Simulation summary

| crystal | symmetry | system | functional | remark | result |
|---|---|---|---|---|---|
| the reaction AlF2I* → AlFI* + F* on Al-terminated Al3Ti(110) | - | - | r2SCAN+rVV10//rev-vdW-DF2 | this method puts whole depositions too far uphill | reaction energy for separately adsorbed reactants and products 0.54 eV |
| amorphous In-Ga-Zn-O (In:Ga:Zn = 3:1:1) | - | In atom (neighbours O at 2.12, 2.13, 2.19, 2.22 and 2.26 Å; nearest metal Ga at 2.98 Å; 2.14 Å from the defect) at an O vacancy (charge +1; the missing O was bonded to 3 In; nearest metals In at 2.1 Å, In at 2.1 Å, In at 2.1 Å, Ga at 3.5 Å and In at 3.8 Å) | LAK on r2SCAN geometries | not checked against measurements; a learned potential made the glass; the isotropic part lacks core polarization; this form is never the stable one in HSE06 | a_iso(¹¹⁵In) 663 MHz; smallest-magnitude eigenvalue of the In-115 hyperfine matrix 630 MHz; ¹¹⁵In hyperfine interaction along the principal axis of second-strongest coupling 633 MHz; principal value of A(¹¹⁵In) with the largest magnitude 725 MHz |
| underdense amorphous InGaZnO4 of density 4.75 g/cm³ | - | O atom (bonded to 1 In and 3 Zn at 1.98 to 2.12 Å), defect-free quenched configuration #5 | HSE06 on r2SCAN geometries | such values missed their lab check; a learned potential made the glass | nuclear quadrupole coupling constant C_Q of ¹⁷O -3.37 MHz |
| gaseous Ta(NtBu)(NH2) | - | name: amido(tert-butylimido)tantalum | ωB97M-V//ωB97X-D3(BJ) | - | energy of the optimised cation relative to the vertically ionised molecule -0.13 eV; energy of the optimised anion relative to the vertically formed anion -0.30 eV |
| amorphous SiO2 surface with F at an areal density of 4.1 atoms/nm² | - | surface O atom (bonded to 2 Si; 2.7 Å below the surface's top heavy atom; one of 14 alike) | r2SCAN on r2SCAN+rVV10 geometries | one small patch, and a learned potential made the glass; the surface is metastable, as it has a lower form | O Bader charge (ground state) -1.63 e; final-state Bader charge of O, including the core-hole charge -0.91 e; max–min spread in initial-state O 1s chemical shifts among like atoms 0.40 eV |
| Te-site Sb in free-standing 2H-MoTe2 single layer | - | - | hybrid DFT (HSE06) | - | stable charge state at midgap Fermi level -1 e; most positive stable charge state 0.00 e; lowest accessible stable charge state q -1 e |
| Re | P6_3/mmc | S on Re's site at the I2 stacking fault on (0001) | RPBE on r2SCAN geometries | not checked against measurements; the reference site may not be converged; a lower structure may be missing | E_seg at the site nearest the fault plane, negative for binding 0.218 eV; ΔE_seg (most favorable site near the fault, negative = segregation favored) -0.097 eV |
| amorphous In-Ga-Zn oxide (In:Ga:Zn = 3:1:2) | - | O atom (bonded to 3 In and 1 Zn; to 2 In and 2 Zn without the defect; 3.19 Å from the defect) at interstitial H (charge -1; as a hydroxyl; nearest metals Zn at 2.4 Å, Zn at 2.4 Å, In at 2.6 Å, In at 2.7 Å and In at 2.9 Å) | DFT (r2SCAN) | not checked against measurements; a learned potential made the glass; the structure isn't a minimum in HSE06; it may ionize in a larger cell; metals trap two of the electrons, and in HSE06 such forms are almost never as stable as charge +1; includes a lasting rearrangement of the glass; without the cell's charged background, about 0.2 eV higher per unit of positive charge; with the core hole its sign may differ | initial-state contribution to the O 1s binding energy shift from the average over O atoms in the defect-free film -0.18 eV; initial-state ΔBE(O 1s) vs. the same atom without the defect -0.32 eV |
| aqueous-phase reaction of HF with the cyclic silicon nitride cluster Si(NH2)2NH(SiH2NH) that breaks the Si–N bond of Si(NH2)2-NH | - | 3 extra explicit H2O, [etchant] = 1 M, associative pathway | DLPNO-CCSD(T)/CBS//B3LYP-D4 plus ωB97M-V/SMD solvation | this method missed its lab check | Gibbs energy change ΔG for forming the prereaction complex from the separated reactants at 25 °C 9.7 kJ mol⁻¹; free energy of the Si–F bond-forming transition state TS1 relative to the isolated reactants at 25 °C 18.1 kJ mol⁻¹; Gibbs free energy of the first intermediate (adduct) relative to the separated reactants at 25 °C -46.2 kJ mol⁻¹; G(TS2) − G(separated reactants) for H transfer at 25 °C -20.6 kJ mol⁻¹; Gibbs energy ΔG of the 2nd intermediate (addition complex) relative to the infinitely separated reactants at 25 °C -28.4 kJ mol⁻¹; ΔG‡ for Si-N cleavage with H transfer via TS3 measured from the separated reactants at 25 °C -26.3 kJ mol⁻¹ |
| 4H-SiC | - | vacancy-Ge pair (V_C–Ge_Si), 4H polytype, charge +2, on the C site with 4 Si at 1.89 Å and the Si site with 4 C at 1.89 to 1.90 Å, atom: Ge with 3 C at 1.95 to 1.96 Å, part of the defect | r2SCAN ΔSCF | such values missed their lab check | Ge 2p XPS chemical shift vs. Ge on the Si site (q = 0) 0.82 eV; initial-state contribution to the Ge 2p core-level shift relative to substitutional Ge on the Si site in charge state 0 1.16 eV; final-state relaxation contribution to the Ge 2p BE shift (reference: Ge on the Si sublattice at charge 0) -0.34 eV |
| ZrO2:Al (Pca2₁, 6.25% cation-site substitution, 1.56% of O sites vacant for charge balance) | - | epitaxial constraint: polar phase (111), biaxial strain +1%, orientation of lowest energy for this phase, 1 SQS, Zr30Al2O63 | DFT (r2SCAN) | not checked against measurements | shortest axis of the pseudocubic unit cell 5.067 angstrom; intermediate pseudocubic lattice constant 5.087 angstrom; largest pseudocubic lattice parameter 5.307 angstrom |
| InCl3 on hydroxylated β-Ga2O3(010) with 5.8 nm⁻² terminal and 5.8 nm⁻² bridging OH | - | molecular adsorbate, areal density 0.73 nm⁻² | rev-vdW-DF2//r2SCAN+rVV10 | not checked against measurements; counts from the monomer, though the vapour can be largely dimers | ΔE_ads (negative means binding) -2.16 eV |
| (CH3)2NNH2 adsorbed on the W(110) surface | - | - | detailed balance with unit sticking on rev-vdW-DF2 | this method missed its lab check on binding energies | log10 k_des (s⁻¹) at 200 °C -1.2; log10 k_des (s⁻¹) at 300 °C 2.1; log10 k_des (s⁻¹) at 400 °C 4.4 |
| 180° DW on (21-30) in wurtzite-type ZnO | - | IDB* wall with one kink per 2.5 unit cells, moving by kink propagation, +4% biaxial strain in the basal plane | HSE06 on r2SCAN+rVV10 geometries | not checked against measurements | domain wall energy per unit area 127.3 mJ/m²; areal energy barrier for rigid domain-wall motion by one step 47.7 mJ/m² |
| electron-induced heterolytic cleavage NHCl2 → NHCl⁺ + Cl⁻ in the gas phase | - | - | CCSD(T)//ωB97X-D3(BJ) | not checked against measurements; a ground state's spin is unsure | thermodynamic threshold energy at 0 K 8.96 eV |
| adsorbed atomic O on Si-terminated NiSi2(111) | - | - | optB88-vdW//rev-vdW-DF2 | the same calculation in rev-vdW-DF2 missed its lab check | formation energy ΔEf with respect to gaseous H2O and H2 -0.22 eV |
| anatase TiO2:Sc,F (2 Sc replacing Ti, 2 F replacing O, 8-formula-unit cell) | - | lowest-energy arrangement identified, zero stress, space group C2/m, ideal anatase setting with a ≤ b, monodomain, clamped (constant-strain) response at 0 K | DFT (LDA) | the same calculation in r2SCAN+rVV10 missed its lab check | secant permittivity along b between ±1 MV/cm 37.7; b-axis polarization induced by an electric field of 1 MV/cm 3.25 μC cm⁻²; stored energy density at 1 MV/cm along the b axis 1.60 J/cm³ |
| a 3-atom Mo cluster on hydroxylated monoclinic HfO2(-111), with 2.3 terminal OH and 2.3 bridging OH per nm² | - | lowest flat-lying form | r2SCAN+rVV10 | - | minimum Mo–Mo distance within the cluster 2.11 angstrom; nearest-neighbor distance to a surface O atom 2.15 angstrom; Bader charge transfer from the cluster to the support (positive when the cluster loses electrons) 0.54 e; μ_spin(cluster), Hirshfeld 1.7 μB; cluster adhesion energy referenced to the unrelaxed gas-phase cluster in its supported shape (positive means bound) 4.79 eV |
| amorphous indium-zinc oxide (1:1 In:Zn) | - | O atom (bonded to 3 In and 1 Zn; 3.10 Å from the defect) at interstitial H (charge +1; as a hydroxyl; nearest metals Zn at 2.2 Å, Zn at 2.4 Å, Zn at 2.5 Å, In at 2.6 Å and In at 2.7 Å) | LAK on r2SCAN geometries | such values missed their lab check; a learned potential made the glass; includes a lasting rearrangement of the glass | nuclear quadrupole coupling constant C_Q of ¹⁷O 2.83 MHz |
| zinc-blende ZnS | F-43m | O migration by the interstitial mechanism, path: the lowest for long-range travel, charge -2 | hybrid DFT (HSE06) | not checked against measurements | migration barrier 1.80 eV; migration volume (positive if pressure raises the barrier) -9.4 Å3; minimum ∂Em/∂ε_biax over orientations, (001) plane, tensile strain positive 14 meV/%; dE_m/dε for in-plane biaxial strain, (001) plane (ε > 0 in tension, max. over orientations) 48 meV/%; (∂Em/∂ε)_min over orientations, uniaxial stress along [110], tension positive -25 meV/%; upper limit over orientations of the slope of hopping barrier versus tensile strain, uniaxial loading along [110] 73 meV/% |
| intermetallic ScAl | Pm-3m | Cl interstitial (Cl_i), P_HCl = P_H2 = 1 bar, solid solution only, compounds not considered | PBEsol on rescaled r2SCAN geometries | not checked against measurements | log10 of the chlorine solubility (atoms per host atom) at 100 °C -27.5; log10 of the chlorine solubility (atoms per host atom) at 400 °C -17.5; log10 of the chlorine solubility (atoms per host atom) at 800 °C -12.8 |
| amorphous Si3N4 with 4.3 NH2 and 4.3 NH per nm² | - | reaction Mo(CO)6 → MoC6O6(NH2)* (in which the surface's Si-N bond parts, with what it took from the surface in brackets) at a full inhibitor layer of trichloro(propyl)silane (bound by Si(nPr)Cl3 + H* → SiC3H7Cl2* + HCl; 2.6 per nm²), less one molecule per cell,, 1.16 nm² cell | rev-vdW-DF2//r2SCAN+rVV10 | not checked against measurements; its edge-sharing tetrahedra may be unusually reactive; one patch of a glass that a learned potential made; the slab has a lower form | reaction energy from the separated reactants to the adsorbed products 0.46 eV |
| wet-etch step in which aqueous OH⁻ breaks the Sn-O bond of the SnO2 cluster model Sn(OH)3-OSn(OH)3 | - | no further explicit waters, etchant at 1 mol/L, hydrolysis | r2SCAN-D4/SMD//B3LYP-D4 | this method missed its lab check; the metal has fewer neighbors than in many solids, so may react far more easily than its film; the metal may hold too few waters; with so few waters the separated reactants lie too high, so the etchant seems too reactive; ωB97M-V's barriers on metals are below measured ones; forms with a further bridge, which can be much lower, were left out | maximum Gibbs energy rise from the reactants or any minimum to a later transition state at 25 °C 96.1 kJ mol⁻¹; log10 k (Eyring, per bond, k in s⁻¹, 25 °C, 1 M etchant) -4.0 |
| clean InP(110) | - | reaction Al (adatom) + In (top layer) → Al (top layer) + In (adatom) (incorporation of an adatom), 1.47 nm² cell | r2SCAN+rVV10 | - | change in the cell's outward dipole (with Al in the top layer, and the In atom that it displaced as an adatom nearby, from the slab with Al as an adatom) 0.04 e Å |